Calculated properties

At the rev-vdW-DF2//r2SCAN+rVV10 level, the reaction HF(g) → HF(surface, split or whole) on α-quartz SiO2(10-10) with 7.6 vicinal silanols per nm², after adsorbing 1.5 HF per nm² (1.31 nm² cell) (remark: not checked against measurements) shows an average reaction energy from zero to this coverage of -0.69 eV and a mean energy of reaction for raising the coverage from 0.8 per nm² to this value of -0.65 eV. At the RPBE//rev-vdW-DF2 level, the splitting of surface-bound CH3CH2OH into surface-bound CH3CHOH and one hydrogen adatom on iridium (111) precovered with methylcyclopentadienyl at an areal density of 1.9 nm⁻² (simulation cell of 1.61 nm² in the surface plane) (remark: not checked against measurements) shows an energy of reaction with all species adsorbed separately of 0.07 eV. At the optB86b-vdW on r2SCAN geometries level, vacancy-mediated lithium diffusion in IrAl in No. 221 (on the Ir sublattice, in a pair with one Ir vacancy) (remark: not checked against measurements; may not be converged with the cell's size) shows a vacancy–solute binding energy, positive for attraction of -0.08 eV. At the r2SCAN+rVV10 on r2SCAN geometries level, an extra Ru atom in amorphous TiSi2O6 (Fermi level at mid-gap) (remark: not checked against measurements; a learned potential made the glass; a higher charge may be more stable) shows a minimum-energy charge state q of 2 e. At the harmonic transition-state theory on RPBE//rev-vdW-DF2 level, *N2O → *N2 + *O on N(CH3)2*-precovered Mo(110), 4.5 N(CH3)2* nm⁻² (simulation cell of 1.12 nm² in the surface plane) (remark: an adsorbed state may be short-lived; it may split as it lands; the barrier may be far too high, as the path may not begin at the reactant's lowest pose; the barrier may be far too high, as the top wasn't joined to the reactant; no saddle, as the path falls straight to the products) shows a 200 °C forward rate constant, log10(k/s⁻¹) of 8.0, a 300 °C forward rate constant, log10(k/s⁻¹) of 8.8 and a 400 °C forward rate constant, log10(k/s⁻¹) of 9.4. At the HSE06 ΔSCF on r2SCAN geometries level, a silver interstitial in 4H-carborundum (4H polytype, charge +1, atom: Ag with 6 C at 2.11 to 2.52 Å and 6 Si at 2.26 to 2.45 Å, part of the defect) (remark: such values missed their lab check, which had only other elements) shows an Ag 3d binding energy minus that of silver substituting for silicon in charge state -3 of 4.24 eV. At the r2SCAN+rVV10 level, CO2 adsorbate on a hydroxylated In2O3(111) surface (bixbyite structure) with a bridging OH coverage of 3.4 per nm² (0.56 intact molecules per nm²) (remark: not checked against measurements; a bond of the surface opens) shows an E_ads (negative for stable adsorption) of -1.01 eV. According to r2SCAN on HSE06 geometries, a magnesium-on-hafnium substitution paired with a vacancy on the oxygen sublattice in hafnium zirconate in No. 7 (polar orthorhombic phase, Hf and Zr in alternate (001) planes, charge +1, spin 1/2, on the O site with 2 Hf and 1 Zr at a mean 2.11 Å, about C1 symmetry, nucleus: O with 2 Hf at 2.15 to 2.22 Å and 2 Zr at 2.20 to 2.22 Å, 2.73 Å from the atom with the most spin) (remark: this charge is never the stable one) has a quadrupolar coupling constant χ of oxygen-17 of -1.65 MHz and an atomic spin population (Voronoi partitioning) of 0.020 electrons. According to CCSD(T)//ωB97X-D3(BJ), the vapor-phase abstraction reaction of Nb(CH3)3Cl2 with hydrogen atoms producing Nb(CH2)(CH3)2Cl2 and H2 (remark: the same calculation in ωB97M-V missed its lab check on transition metals' reaction enthalpies; a species has a lower, rearranged form) has a ΔrH(298 K) of -28.5 kJ/mol. According to LAK on r2SCAN geometries, an O atom (bonded to 3 Ga at 1.84 to 1.88 Å) (the higher in coupling of 2 such) in non-crystalline In-Ga oxide of metal composition In:Ga = 1:5 (sample 6, generated by quenching, no defect introduced) (remark: such values missed their lab check; a learned potential made the glass) has a NQCC C_Q for ¹⁷O of 5.83 MHz. At the rev-vdW-DF2 level, CHNH(a) → HCN(a) + H(a) on RuAl(110)-Al/Ru (remark: this method missed its lab check) shows an activation barrier relative to the adsorbed reactant of 1.21 eV. According to r2SCAN on HSE06 geometries, a boron-on-gallium substitution paired with a vacancy on the gallium sublattice in cubic gallium monoarsenide (-2 charge state, S = 1/2, symmetry close to Cs) has a total net spin on arsenic atoms of 0.88 electrons, a total net spin on boron atoms of 0.01 electrons and a total net spin on gallium atoms of 0.12 electrons. At the rev-vdW-DF2 level, Ti(N(CH3)2)2Cl2 adsorbed on Al-terminated γ-TiAl(110) precovered with 17.5 Al per nm² (simulation cell of 1.37 nm² in the surface plane) shows a nearest-neighbour Ti_ads–Al_surf distance of 2.77 angstrom, a nearest-neighbour N_ads–Al_surf distance of 1.94 angstrom, a nearest-neighbour Cl_ads–Al_surf distance of 2.38 angstrom, a r(Ti–N) within the adsorbate of 2.29 angstrom, a d_max(C-N) within the adsorbate of 1.49 angstrom and a r(Ti–Cl) within the adsorbate of 2.42 angstrom. At the HSE06 level, a substitutional oxygen impurity paired with a substitutional tin impurity in diamond (carbon) (charge -1, spin 1/2, about C1 symmetry, nucleus: Sn with 1 O at 1.84 Å and 7 C at 1.92 to 2.56 Å, part of the defect, 2.52 Å from the atom with the most spin) (remark: the isotropic part lacks core polarization) shows an a_iso(¹¹⁹Sn) of 190 MHz and an anisotropic ¹¹⁹Sn hyperfine coupling constant b (A∥ = a + 2b) of -6.54 MHz. At the DD-PBE0 level, substitutional F on the O site in amorphous In-Zn-O (In:Zn = 5:1) (remark: a learned potential made the glass; not checked against measurements; the sites that gave a value needn't be typical; some of the neutral vacancies are shallow in r2SCAN, and may ionise in a larger cell) shows a standard deviation over sites of the Fermi level, counted upwards from the conduction band minimum, at which the ion takes two electrons and parts into a neutral O vacancy and a distant ion (charge +1) of 0.43 eV. At the HISS level, an O vacancy with added F near the interface of amorphous Al2O3 on amorphous SiO2 (0.5 Å into the amorphous SiO2 from interface 1) (remark: one site in one model; a lower state of another sort isn't counted; includes a wider rearrangement of the stack; not checked against measurements) shows an energy gain on capture of a free F atom (positive if bound), Fermi level at the a-Al2O3 valence band maximum of 4.02 eV. At the r2SCAN with semicore states level, an O atom (bonded to 1 In and 2 Zn at 1.88 to 2.04 Å) in non-crystalline In-Zn oxide of metal composition In:Zn = 1:1 (sample 5, generated by quenching, no defect introduced) (remark: such values missed their lab check; a learned potential made the glass) shows a NQCC C_Q for ¹⁷O of 3.51 MHz. At the ωB97X-D3(BJ) level, the transition state of the gas-phase protolysis Al(CH3CH(CH3)O)(CH3)2 + CH3OH → Al(CH3O)(CH3)2 + CH3CH(CH3)OH (singlet pathway) shows an imaginary frequency ν‡ (absolute value) of 1008 cm⁻¹ and a q_Hirshfeld (first reactant fragment) of -0.03 e. At the LAK on r2SCAN geometries level, an O atom (bonded to 3 Ga; 2.94 Å from the defect) at an O vacancy (charge +2; the missing O was bonded to 3 Ga; nearest metals Ga at 1.8 Å, Ga at 2.1 Å, Ga at 2.4 Å, Ga at 2.8 Å and Ga at 3.3 Å) in Ga2O3 (amorphous) (remark: such values missed their lab check; a learned potential made the glass; the structure isn't a minimum in HSE06; includes a lasting rearrangement of the glass; the sign means little, as η is near 1) shows a NQCC C_Q for ¹⁷O of 4.26 MHz. According to HSE06 ΔSCF, a Si atom (bonded to 1 H at 1.65 Å, 2 Si at 2.33 Å and 2 Ge at 2.37 to 2.57 Å; bonded to the added H; 1.0 Å into the Si from the interface) at interstitial H (charge -1; 1.9 Å into the Si from the interface) in a stack of pseudomorphic Ge on Si(001) (remark: atoms' shifts narrowly missed their lab check; one small model of the interface; the frozen core made Si's shifts 12% too large in test molecules) has a binding-energy shift of the Si 2p photoemission line from its mean position in the defect-free Si interior of -0.40 eV. At the HSE06 (partly with r2SCAN force constants) + T-matrix level, a boron-on-zinc substitution in sphalerite zinc monoselenide (q = +1) (remark: not checked against measurements; the defect's scattering is probably a little low; a charged defect's resonance can depend on the cell's size) shows a lowest phonon scattering resonance frequency (sharp or broad) from phase-shift analysis of 3.1 THz. At the HSE06 (relaxed in HSE06) level, Cl_O in amorphous In-Ga-Zn-O (In:Ga:Zn = 2:1:1) (EF − E_CBM = 0, vs. ½Cl2 and ½O2) (remark: a learned potential made the glass; not checked against measurements) shows a σ of the defect formation energy E^f over all sampled sites for q = +1 of 0.52 eV. According to r2SCAN ΔSCF on r2SCAN+rVV10 geometries, a surface Cu atom (bonded to 8 Cu, and to Cl and W of the adsorbate; 0.1 Å above the adsorbate-free surface's top heavy atom; one of 2 alike) beside the adsorbed product of the step WCl5 → WCl4* + Cl* on uncovered (100) face of copper (0.99 nm⁻² coverage) (remark: its lab check passed, but had no case like this; may be in another magnetic state; the product may have lower forms) has a Cu 2p3/2 core-level binding energy (CLBE, Fermi-level reference, aligned to one measured peak) of 932.13 eV, a XPS chemical shift of Cu 2p3/2 from the substrate component of -0.68 eV, an initial-state term of ΔEB(Cu 2p3/2) relative to the substrate line of -0.39 eV and a final-state contribution to the Cu 2p3/2 core-level shift relative to the substrate peak of -0.29 eV. According to binary-encounter-Bethe (BEB) theory on G0W0 levels//ωB97X-D3(BJ), gaseous RuF2Cl (name: chlorodifluororuthenium) (remark: not checked against measurements) has a total cross section for ionization by electron impact at 12 eV of 0.160 Å², a total cross section for ionization by electron impact at 15 eV of 1.06 Å², a total cross section for ionization by electron impact at 20 eV of 3.30 Å², a total cross section for ionization by electron impact at 30 eV of 6.61 Å², a total cross section for ionization by electron impact at 50 eV of 9.60 Å² and a total cross section for ionization by electron impact at 70 eV of 10.6 Å².